compound & symmetry & case & functional & remark & result \\
\hline
bare Co(0001) & - & W atom (in Cl3OW; bonded to O and 3 Cl, and to 3 Co of the surface) of reacted WOCl4 (split into Cl3OW (on Co) and Cl (on Co)), coverage 1.19 per nm² & r2SCAN+rVV10 & other products may be lower & tungsten–oxygen bond length 1.75 Å; shortest W–Cl bond length 2.30 Å; d_max(W–Cl) 2.56 Å; shortest W–Co bond length to the surface 2.33 Å; maximum bond length r_max(W–Co_surf) 3.16 Å; height above the topmost non-hydrogen atom of the adsorbate-free surface 2.1 Å \\
bare RuAl(110) surface & - & ordered monolayer of the carboxylic acid C9H18O2 (R-COOH → RCOO* + ½ H2, R = octyl), coverage 3.19 molecules nm⁻², 2 per surface cell & optB88-vdW on rev-vdW-DF2 geometries & this kind of calculation missed its lab check; r2SCAN+rVV10's magnetism here may be an artefact; such changes were mostly too negative; noisy by about 0.05 eV & coating-induced work function change -1.24 eV \\
an O vacancy near the interface of amorphous La2O3 on amorphous SiO2 & - & 2.9 Å into the amorphous La2O3 from interface 2, at a site bonded to 4 La, Fermi level at the VBM of amorphous La2O3, against O2 molecules & HSE06 & one site in one model; includes a wider rearrangement of the stack; the carrier is trapped on other atoms nearby; not converged with the cell's size; not checked against measurements & E^f (q = +1) 1.88 eV \\
(0001)-oriented β-Si₃N₄ with surface concentrations of 6.0 × 10¹⁴ NH₂/cm² and 6.0 × 10¹⁴ NH/cm² & - & C atom (in C4H10O2Sb; bonded to 3 H and C; one of 2 alike) of the adsorbed product of the step N-H* + Sb(OEt)3 → N-Sb(OEt)2* + EtOH, coverage = 0.67/nm2 & r2SCAN ΔSCF on r2SCAN+rVV10 geometries & not checked against measurements; the product may have lower forms; less sure, as electrons probably drifted into a level that the hole pulls down & core-level C 1s binding-energy shift (relative to C bonded to 3 H and C in gaseous Sb(OEt)3) -1.29 eV; final-state (screening) part of the C 1s shift (relative to C bonded to 3 H and C in gaseous Sb(OEt)3) -0.91 eV \\
O_i near the SiO₂/4H-SiC interface on the polar c-plane faces & - & 3.1 Å into the amorphous SiO2 from interface 1, the Si face, (0001), of 4H-SiC against SiO2, bonded to 1 O + 1 Si at charge 0, bonded to 2 Si at charge -2 & HSE06 & one site in one model; this method missed its lab check & effective electron correlation energy, U_eff, of the defect in charge state -1 -0.48 eV \\
amorphous oxide with a metal composition of In:Ga:Zn = 4:1:1 & - & Ga atom (bonded to 4 O; 3.56 Å from the defect) at an O vacancy holding one H (charge +1; as H on metal; the missing O was bonded to 2 In, 1 Ga and 1 Zn; nearest metals Ga at 1.6 Å, Zn at 2.1 Å, In at 2.4 Å, In at 2.5 Å and Ga at 3.2 Å) & LAK on r2SCAN geometries & such values missed their lab check; a learned potential made the glass & gallium-71 quadrupolar coupling C_Q 11.8 MHz \\
hydrogen interstitial (H_i) in amorphous In-Si oxide with In:Si = 14:1 & - & average over samples & HSE06 + transition-state theory with r2SCAN prefactors & a learned potential made the glass; the activation energy is too high, to judge by measurements on In-Ga-Zn oxides & log10 of the effective defect diffusivity in cm²/s at 100 °C, Fermi level at the conduction band minimum, including trapping at charge -1 -17.8; log10 of the effective defect diffusivity in cm²/s at 200 °C, Fermi level at the conduction band minimum, including trapping at charge -1 -14.4; log10 of the effective defect diffusivity in cm²/s at 300 °C, Fermi level at the conduction band minimum, including trapping at charge -1 -12.1; log10 of the effective defect diffusivity in cm²/s at 400 °C, Fermi level at the conduction band minimum, including trapping at charge -1 -10.6 \\
surface reaction MoO₂I₂_ads → MoO₂I_ads + I_ads on Mo(110) with 8.9 × 10¹⁴ cm⁻² of preadsorbed C & - & slab area 1.12 × 10⁻¹⁴ cm² per cell & optB88-vdW//rev-vdW-DF2 & the same calculation in rev-vdW-DF2 missed its lab check on clean surfaces' barriers; the surface itself rearranges; the layer rearranges into a higher form than its reference, and a lower one may exist; the layer has a lower arrangement that the search missed; may include a further rebuilding of the surface & reverse reaction barrier with respect to separately adsorbed products 0.35 eV \\
amorphous ternary oxide containing gallium and zinc in a mole ratio of 5 to 1 & - & O atom (bonded to 3 Ga; 2.78 Å from the defect) at an O vacancy (charge 0; the missing O was bonded to 3 Ga; nearest metals Ga at 1.5 Å, Ga at 1.8 Å, Ga at 2.4 Å, Zn at 3.2 Å and Ga at 3.5 Å) & r²SCAN & not checked against measurements; a learned potential made the glass; with the core hole its sign may differ & O 1s binding energy shift in the initial-state approximation, relative to the O mean in the pristine film 0.34 eV; initial-state O 1s core-level shift (CLS) from the same atom's binding energy in the pristine structure -0.24 eV \\
monoclinic zirconium(IV) oxide & No. 14 & Se at the O position, charge +1, spin 1/2, on the O site with 3 Zr at a mean 2.09 Å, about C1 symmetry, nucleus: Zr with 6 O at 2.05 to 2.28 Å and 1 Se at 2.54 Å, 2.54 Å from the atom with the most spin & HSE06 & this charge is never the stable one; the isotropic part is numerically unsure by about 3 MHz; the isotropic part lacks core polarization & isotropic component of the ⁹¹Zr hyperfine tensor -15.3 MHz \\
rock-salt MgO with 4 Cd for Mg in 16 formula units & - & one quasi-random cell, stress-free, space group P1, pseudocubic axes a ≤ b ≤ c & GGA-PBEsol & not checked against measurements & lattice parameter a 4.355 Å; lattice parameter b 4.356 Å; lattice parameter c 4.364 Å; Vf.u. 20.70 Å3; largest departure of a unit-cell angle from 90° 0.4 deg \\
cubic yttrium sesquioxide & - & O–Hf complex (Oᵢ–Hf_Y), charge 0, spin 1/2, on the Y site with 6 O at a mean 2.28 Å, about C1 symmetry, nucleus: Y with 7 O at 2.23 to 2.52 Å, 2.52 Å from the atom with the most spin & r2SCAN on HSE06 geometries & this charge is never the stable one & atomic spin population (Voronoi partitioning) 0.005 electrons \\
amorphous oxide with a metal composition of In:Ga:Zn = 1:2:1 & - & O atom (bonded to 4 In; 2.77 Å from the defect) at an O vacancy holding two H (charge 0; as two H on metals; the missing O was bonded to 2 In, 1 Ga and 1 Zn; nearest metals Zn at 2.1 Å, In at 2.2 Å, Ga at 2.3 Å, In at 2.4 Å and In at 3.3 Å) & r²SCAN & not checked against measurements; a learned potential made the glass; with the core hole its sign may differ & O 1s binding energy shift in the initial-state approximation, relative to the O mean in the pristine film 0.22 eV; initial-state O 1s core-level shift (CLS) from the same atom's binding energy in the pristine structure 0.20 eV \\
elementary step SiH₂I₂* → SiHI₂* + H* on the Si termination of Mo₃Si(110) at 14.8 nm⁻² F precoverage & - & slab area 1.35 × 10⁻¹⁴ cm² per cell & r2SCAN+rVV10//rev-vdW-DF2 & not checked against measurements; the surface itself rearranges; the layer rearranges into a lower form than its reference; an adsorbed state may be short-lived; it may split as it lands; the layer rearranges into a higher form than its reference, and a lower one may exist; the layer has a lower arrangement that the search missed; may include a further rebuilding of the surface & reaction energy for separately adsorbed reactants and products -0.19 eV \\
α-cristobalite SiO₂(101) with a single-silanol density of 4.9 nm⁻² & - & band of the Si-O stretch of OH bonded to Si (mixed with the motion of the slab's own bonds; 3 modes per cell) at the reacting site after the step O-H* + SiMe3(NMe2) → O-SiMe3* + HNMe2, computational cell 1.6 nm² in area & r2SCAN+rVV10 & such values missed their lab check in r2SCAN+rVV10; the product may have lower forms & intensity-weighted band centre (harmonic) 967 cm-1; harmonic frequency with H replaced by D 940 cm-1 \\
amorphous Ga-Zn oxide (Ga:Zn = 1:2) & - & O atom (bonded to 1 Ga and 2 Zn; 3.81 Å from the defect) at an O vacancy (charge +2; the missing O was bonded to 1 Ga and 2 Zn; nearest metals Zn at 1.8 Å, Ga at 1.9 Å, Zn at 2.2 Å, Ga at 3.1 Å and Zn at 3.4 Å) & LAK on r2SCAN geometries & such values missed their lab check; a learned potential made the glass; includes a lasting rearrangement of the glass & ¹⁷O quadrupole coupling constant (C_Q) 4.43 MHz \\
one additional S atom incorporated in an amorphous WSi₂ matrix & - & one cell, highest-energy saddle of the lowest-barrier percolating path, nearby atoms: Si 2.11 Å, Si 2.13 Å, W 2.31 Å, ZPE omitted & r²SCAN & not checked against measurements; for H in metallic glasses such barriers are mostly above the measured ones; a learned potential made the glass & permeation activation energy EP per atom relative to S₂ gas in its triplet state 2.48 eV \\
aqueous cleavage of the Si-O bond of SiF-O at a corner of the cube Si8O12, whose other corners bear H (a cluster model of SiO2) by water (helped by H3PO4) & - & extra explicit waters: 3, etchant: 1 M, mechanism: associative & LC-ωPBE-D3(BJ)/SMD//B3LYP-D4 & this method missed its lab check & Gibbs free energy of activation ΔG‡ at 25 °C for the greatest climb from the reactants or any previously reached minimum 67.9 kJ/mol; log10 of the per-bond transition state theory rate in s⁻¹ at 25 °C in 1 M etchant 0.9 \\
elemental tantalum & No. 229 & randomly distributed substitutional W on Ta sites, 25.0 defects per 100 lattice sites & GGA-PBEsol & - & density of states at the Fermi level 1.0 states/(eV atom) \\
OH/H-terminated Si₀.₅Ge₀.₅(100) (OH on Si and H on Ge of each dimer, alternating sides along the row) & - & C atom (in C5H13AlO; bonded to H, O and 2 C) of reacted AlMe2(OiPr) (turned into C5H14AlO2 (with OH from the slab, on Si)), coverage = 0.82/nm2 & PBEsol ΔSCF on r2SCAN+rVV10 geometries & not checked against measurements; one random arrangement of the alloy; other products may be lower; less sure, as electrons probably drifted into a level that the hole pulls down & C 1s core-level shift with respect to C bound to H, O and 2 C in gas-phase dimethylaluminum isopropoxide -0.99 eV \\
transition state of the gas-phase ligand exchange PtH(CH3)(cod) + AlH3 → PtH2(cod) + AlH2(CH3) & - & singlet path, step 1 of 2; cod: 1,5-cyclooctadiene & ωB97X-D3(BJ) & - & Pt–C separation for the bond that undergoes scission in the reaction 2.11 Å; Mayer bond order (MBO) of the Pt–C bond cleaved during the reaction 0.76; Al–H separation for the bond that undergoes scission in the reaction 1.63 Å; Mayer bond order (MBO) of the Al–H bond cleaved during the reaction 0.76; d(Pt–H) for the bond formed by the reaction 2.45 Å; Pt-H Mayer bond order (bond formed by the reaction) 0.14 \\
amorphous InGaZnO4 with 6.9 OH per nm² & - & intact adsorbed Ga(NMe2)3, coverage 0.86 per nm² & r2SCAN on r2SCAN+rVV10 geometries & one small patch, and a learned potential made the glass; the surface is metastable, as it has a lower form; a bond of the surface opens & adsorbate-induced VL shift vs. the surface before adsorption -0.49 eV \\
bare GaAs(110) & - & etch step *Ga + *AsH2 + HF(g) → *Ga-F + AsH3(g) (HF turning AsH2 into AsH3; once the site has reacted with 2 HF), 1.35 nm² cell & r2SCAN+rVV10 & not checked against measurements; a better way to the gas may need less & desorption energy of the gas-phase product 1.11 eV \\
bixbyite diindium trioxide & - & Hf–Ga complex (Hf_In–Ga_In), charge +1, on the In site with 6 O at 2.18 Å and the In site with 6 O at 2.13 to 2.23 Å, atom: O with 1 Hf at 2.06 Å, 1 Ga at 2.13 Å and 2 In at 2.28 to 2.29 Å, 2.1 Å from the defect & r²SCAN & - & ground-state partial charge on oxygen from Bader analysis -1.32 e; O Bader charge variation ΔQ with respect to the perfect lattice -0.03 e \\
ScF₃(100) at its fivefold site & - & ligand transfer F* + In(CH3)3 → CH3* + InF(CH3)2, which hands CH3 to a top Sc atom (originally bonded to 5 F), periodic surface cell, 1.62 nm² in area & ωB97M-V//r2SCAN+rVV10 & not checked against measurements & adsorption energy of the reactant in the initial state, negative when bound -1.58 eV; ΔE_rxn (separated reactants → separated products, lowest-energy surface configuration found) 1.59 eV \\
ordinary bond between two As atoms in the near-interface region of Al₂O₃ on (001)-oriented, As-terminated GaAs & - & 1.5 Å into the GaAs from interface 2, the lower As-terminated (001) face of GaAs against Al2O3, total charge 0, reaction: As-As + H2O → As-OH + H-As & HISS + transition-state theory with a kT/h prefactor & one path at one site in one model; the molecule starts bonded to another atom; may include a change elsewhere in the stack; not checked against measurements & log10 kf (kf in s⁻¹, ZPE-corrected) at 125 °C -21.9; log10 kf (kf in s⁻¹, ZPE-corrected) at 400 °C -7.4 \\
V_O filled by one H in amorphous In-Nb-O, In:Nb = 5:1 & - & - & HISS & a learned potential made the glass; not checked against measurements & reaction energy per H for filling the vacancy with H from H₂(g), standard deviation over sites (q = 0 empty, q = +1 filled, EF at CBM) 0.38 eV; reaction energy per H for filling the vacancy with H from H₂(g), standard deviation over sites (q = +2 empty, q = +1 filled, EF at CBM) 0.28 eV \\
reaction RhO(Cp)* → RhO* + (Cp)* on Rh(100) & - & - & rev-vdW-DF2 & this method missed its lab check; a bond is so stretched that an adsorbate may be little more than its pieces & Ea from the adsorbed reactant 0.65 eV \\
anatase titanium(IV) oxide & No. 141 & Ru hopping between interstitial positions, path: the lowest for long-range travel, charge +2 & HSE06 & not checked against measurements & ΔP_min, lowest principal value of the transition-state elastic dipole tensor less the orientational average of the ground-state one (P > 0 for expansion) -5.1 eV; second-largest eigenvalue of the migration dipole tensor P_sad − ⟨Pgs⟩, ground state averaged over its orientations, positive sign for dilation -0.7 eV; maximum eigenvalue of the elastic dipole difference P_saddle − ⟨Pgs⟩, with ⟨ ⟩ the average over orientations (positive = expansive) 9.3 eV \\
reaction SiH₃N(CH₃)₂* → SiH₂N(CH₃)₂* + H* on Ni/Si-terminated NiSi(111) precovered with 1.9 (Cp) per nm² & - & slab area 1.54 × 10⁻¹⁴ cm² per cell & optB88-vdW//rev-vdW-DF2 & the same calculation in rev-vdW-DF2 missed its lab check on clean surfaces' barriers; the saddle has no imaginary mode on a rigid slab; the saddle is mainly another motion than the bond's breaking; the clean surface's cell may differ in width; the clean surface's value is doubtful & TS energy shift, covered minus clean surface, gas-referenced 0.35 eV \\
MeCpH on Ir(100) & - & MeCpH: 1-methylcyclopentadiene & detailed balance with unit sticking on rev-vdW-DF2 & this method missed its lab check on binding energies & log10(k_des/s⁻¹) at 200 °C -13.3; log10(k_des/s⁻¹) at 300 °C -7.6; log10(k_des/s⁻¹) at 400 °C -3.7 \\
amorphous ternary oxide containing indium and gallium in a mole ratio of 2 to 1 & - & Ga atom (bonded to 4 O at 1.81 to 1.87 Å), no defects, quench #6 & HSE06 on r2SCAN geometries & such values missed their lab check; a learned potential made the glass & gallium-71 quadrupolar coupling C_Q 15.6 MHz \\